First-principles data

compound & space group & functional & calculated least direct gap [eV] \\
\hline
trigonal TlSbO$_3$ & #163 & HSE06 & 3.27 \\
rhombohedral SnCaCl$_6$ & #148 & HSE06 & 4.21 \\
rhombohedral HfInScS$_5$ & #160 & r2SCAN+rVV10 & 1.99 \\
orthorhombic Nb$_2$OsK$_3$O$_9$ & #63 & HSE06 & 1.79 \\